DFT results

- zinc blende BeO with Mg on 4.17% of the cation sites, stress-free, one quasi-random Be46Mg2O48 cell: r2SCAN+rVV10 (remark: not checked against measurements) E − E_wz 18.1 meV per formula unit
- amorphous oxide of Ga and Zn in the atomic ratio 2:1, Ga atom (bonded to 5 O at 1.83 to 2.13 Å), defect-free quenched configuration #6: LAK on r2SCAN geometries (remark: such values missed their lab check; a learned potential made the glass) NQCC C_Q for Ga-71 -12.4 MHz
- amorphous multicomponent oxide with In, Ga and Zn cations in a mole ratio of 2:3:1, Zn atom (bonded to 4 O; 3.00 Å from the defect) at interstitial H (charge -1; as H on metal; nearest metals Ga at 1.6 Å, In at 2.0 Å, Zn at 3.0 Å, Ga at 3.1 Å and In at 3.5 Å): r²SCAN (remark: such values missed their lab check; a learned potential made the glass; usually not the lowest form at this charge; includes a lasting rearrangement of the glass) ⁶⁷Zn NMR quadrupolar coupling parameter C_Q 28.0 MHz, quadrupolar asymmetry 0.85
- the reaction SiBrCl2* → SiBrCl* + Cl* on Si-terminated Mo5Si3(110): harmonic transition-state theory on rev-vdW-DF2 (remark: this method missed its lab check on barriers) log10(k_f/s⁻¹) at 200 °C 9.6, log10(k_f/s⁻¹) at 300 °C 10.2, log10(k_f/s⁻¹) at 400 °C 10.6, log10 of the site-normalized backward rate constant in s⁻¹ at unit coverages, 300 °C 2.6
- amorphous In-Zn oxide (In:Zn = 1:2), Zn atom (bonded to 4 O; 3.00 Å from the defect) at interstitial H (charge -1; as H on metal; nearest metals Zn at 1.6 Å, Zn at 1.9 Å, In at 2.2 Å, Zn at 3.0 Å and In at 3.4 Å): LAK on r2SCAN geometries (remark: such values missed their lab check; a learned potential made the glass; usually not the lowest form at this charge) ⁶⁷Zn NMR quadrupolar coupling parameter C_Q 44.8 MHz
- Si0.5Ge0.5(100), with OH on each dimer's Si and H on its Ge, on alternate sides of the row, recoil ejection of GeH from the surface, kick along the outward normal to the group GeH as a whole, which has 3 Ge-Si bonds to the surface and whose Ge lies 2.14 Å below the highest atom, 1.22 nm² cell at 0 K, one trajectory after a recoil of 8.597 eV, the departing fragment being the kicked atoms with any ligands that hung on them, less any that have broken away: r2SCAN molecular dynamics highest inward force on the departing fragment 4.36 eV/Å, Δz at F_max for the departing fragment 1.10 Å
- amorphous In-Ga oxide (In:Ga = 1:5), Ga atom (bonded to 4 O; 2.64 Å from the defect) at an O vacancy holding one H (charge -1; as H on metal; the missing O was bonded to 3 Ga; nearest metals Ga at 1.8 Å, Ga at 1.8 Å, Ga at 2.0 Å, Ga at 3.3 Å and Ga at 3.6 Å): r²SCAN (remark: not checked against measurements; a learned potential made the glass; metals trap two of the electrons, and in HSE06 such forms are almost never as stable as charge +1; without the cell's charged background, about 0.2 eV higher per unit of positive charge; with the core hole its sign may differ) initial-state Ga 1s core-level shift (CLS) from the mean Ga binding energy in the defect-free film -0.35 eV, initial-state ΔBE(Ga 1s) vs. the same atom without the defect 0.12 eV
- H loss from adsorbed SiH3CH3 to give SiH2CH3* and H* on the Co/Si termination of CoSi(100) after preadsorption of 6.8 CH3/nm², A = 1.17 nm²: harmonic transition-state theory on r2SCAN+rVV10//rev-vdW-DF2 (remark: the same calculation in rev-vdW-DF2 missed its lab check on clean surfaces' barriers; the layer rearranges into a higher form than its reference, and a lower one may exist; any barrier to entering the layer is left out; the slab's lower magnetic state isn't used) log10 γ (reaction probability per gas-phase collision with the surface, no blocking by the layer, 300 °C) -0.7